Calculated properties

[LDA] cubic Pt₇Ge (Fm3̄m, no. 225): near-Fermi-level density of states (DOS, window half-width ≈ 0.2 eV) = 1.114 states/eV per atom